{"formula": "SrRu2P2", "sg": "I4/mmm", "case": "Cu substituting for Ru, 1 in 10", "xc": "r2SCAN", "cell length a [Å]": 3.975, "c [Å]": 11.71, "average nearest-neighbor distance at the 4-coordinate dopant site [Å]": 2.391, "relative change in volume per atom [%]": 0.558}
{"formula": "A-type yttrium sesquioxide", "sg": "P-3m1, #164", "case": "P at the O position (6-fold site), substitution level 1/18", "xc": "HSE06", "remark": "doubtful: differences from other cells or methods may come from unequal k-meshes, smearings or other settings", "largest local spin magnetic moment μ_spin [Bohr magnetons]": 0.590}
{"formula": "tetragonal ordered Ga0.4Al0.6P", "sg": "I-4m2, #119", "case": "neutral O interstitial, 50-atom host supercell, chemical potentials taken from the elemental phases", "xc": "r²SCAN+D4", "energy of formation [eV]": -1.98}
{"formula": "zincblende beryllium monosulfide", "case": "Si at the S position, substitution level 1/27", "xc": "PBEsol", "M_tot per cell [Bohr magnetons]": 2, "largest local spin magnetic moment μ_spin [Bohr magnetons]": 0.477}
{"formula": "A15 Mo3Pt", "sg": "Pm-3n", "case": "Pd substituting for Mo, 2.08% Pd", "xc": "r2SCAN", "cell length a [Å]": 4.985, "average nearest-neighbor distance at the 14-coordinate dopant site [Å]": 2.892, "relative change in volume per atom [%]": 0.069}
{"formula": "BaSrMgS2I2", "sg": "I4mm", "xc": "PBEsol+D3", "CBM effective mass [m0]": 0.41}
{"formula": "fergusonite yttrium orthoniobate", "sg": "C2/c, #15", "xc": "DSH", "calculated largest energy gap near the Fermi level [eV]": 6.480, "calculated energy separation between the highest filled and lowest empty states [eV]": 6.480, "measured": "optical gap = 4.3 eV (luminescence excitation spectrum)"}
{"formula": "NiAs-type titanium(II) selenide", "case": "Te at the Se position, substitution level 1/18", "xc": "PBEsol", "substitutional energy [eV]": 1.34}
{"formula": "Hg2SiGeS2", "sg": "Pc", "xc": "MS-B86bl", "calculated band gap [eV]": 0.24}
{"formula": "monoclinic Zr4Hf3N7", "sg": "C2/m, #12", "case": "neutral Hf vacancy (site 2 of 2), 42-atom supercell", "xc": "PBEsol", "density of states within about 0.4 eV of the Fermi energy [states/eV per atom]": 0.288}
{"formula": "(11-20) rhombohedral Ni6Pd surface", "sg": "R-3m, #166", "case": "3.8 Å thin film", "xc": "r2SCAN", "work function Φ [eV]": 4.41}
{"formula": "(010) monoclinic HgAg2GeS3Se surface", "sg": "Cm, #8", "case": "4.0 Å thin film", "xc": "PBEsol", "CBM depth below vacuum [eV]": 4.15}
{"formula": "monoclinic NiCo7B8", "sg": "Pm, #6", "case": "neutral O interstitial, 32-atom host supercell, chemical potentials taken from the elemental phases", "xc": "OFR2", "remark": "doubtful: it includes the strain energy of another functional's geometry", "energy of formation [eV]": 3.82}
{"formula": "orthorhombic PtCo2Fe6", "sg": "Immm, #71", "xc": "HSE06", "calculated band gap [eV]": 0.00}
{"formula": "Ca2Cu4GaSi3", "sg": "P-4m2", "xc": "mBEEF", "density of states within about 0.4 eV of the Fermi energy [states/eV per atom]": 0.386}
{"formula": "trigonal TlPdY", "sg": "P31m, #157", "case": "Sn at the Tl position, substitution level 1/9", "xc": "MACE-MPA-0 (machine-learned potential)", "substitutional energy [eV]": -0.92}
{"formula": "orthorhombic MgCaS2", "sg": "Cmcm, #63", "xc": "PBEsol", "lowest zone-center optical phonon frequency (negative if imaginary) [1/cm]": 83.49}
{"formula": "monoclinic CuPt3Pd3Co4Fe", "sg": "Pm, #6", "xc": "MACE-MPA-0 (machine-learned potential)", "mean atomic volume [Å³ per atom]": 13.6}
{"formula": "cubic FeTi3", "sg": "Pm-3n, #223", "xc": "LDA", "remark": "doubtful: it includes the strain energy of another functional's geometry", "E_form [eV per atom]": -0.09}
{"formula": "YTiNO2", "sg": "I212121", "case": "C substituting for N, 1 in 8", "xc": "r2SCAN", "M_tot per cell [Bohr magnetons]": 1, "largest local spin magnetic moment μ_spin [Bohr magnetons]": 0.405}
{"formula": "SnGeSe2", "case": "Br substituting for Se (next to 2 Ge and 1 Sn) in a sheet, 1 in 16", "xc": "HSE06", "remark": "doubtful: it relaxed to a cell whose proportions differ from the given one's by over 8%", "substitutional energy [eV]": 0.86}
{"formula": "tetragonal Ru5NbTa2Ti2", "sg": "P4/mmm, #123", "xc": "HISS", "calculated band gap [eV]": 0.00}
{"formula": "rhombohedral SnNiCuAg", "sg": "R-3m, #166", "xc": "r2SCAN", "density of states within about 0.4 eV of the Fermi energy [states/eV per atom]": 0.406}
{"formula": "(100) tetragonal Ir2LaB2C surface", "sg": "I4/mmm, #139", "case": "5.8 Å thin film", "xc": "PBEsol", "surface energy γ [J/m²]": 2.30}
{"formula": "CrMnCoSi", "sg": "F-43m", "case": "(110) surface, 7.9 Å film", "xc": "PBEsol", "remark": "doubtful", "surface energy γ [J/m²]": 2.73}
{"formula": "triclinic NiBa2Te4O10Cl2", "sg": "P-1, #2", "case": "neutral Cl vacancy, 38-atom supercell", "xc": "DSH", "remark": "doubtful", "calculated largest energy gap near the Fermi level [eV]": 3.865}
{"formula": "(110) tetragonal Zn4Pt5Fe surface", "sg": "P4/mmm, #123", "case": "7.9 Å thin film", "xc": "HISS", "work function Φ [eV]": 4.73}
{"formula": "ZnP2O4H4", "sg": "Pmma", "case": "neutral P interstitial, 44-atom cell, from the pure elements", "xc": "r²SCAN+D3(BJ)", "energy of formation [eV]": 1.51}
{"formula": "monoclinic Al4BN4P", "sg": "Cm, #8", "xc": "HSE06", "calculated band gap [eV]": 0.00}
{"formula": "trigonal Sn3Sr9O2", "sg": "P-3m1, #164", "case": "Ca at the Sr position (14-fold site), dopant: Ca, 3.7%", "xc": "r2SCAN", "calculated energy separation between the highest filled and lowest empty states [eV]": 0.153}
{"formula": "trigonal Se", "sg": "P3121", "case": "Mo substituting for Se, 5.56% Mo", "xc": "DSH", "calculated largest energy gap near the Fermi level [eV]": 0.392, "M_tot per cell [Bohr magnetons]": 1.978, "largest local spin magnetic moment μ_spin [Bohr magnetons]": 1.995, "measured": "undoped Se (gray, helical chains, P3121): band gap = 1.84 eV"}
{"formula": "orthorhombic ZnHgBeTe3", "sg": "Imm2, #44", "xc": "MS1", "hole effective mass (harmonic mean over directions) [m0]": 0.191}